According to SCAN, CePt (No. 63) has a spin moment of Ce of 0.66 μB.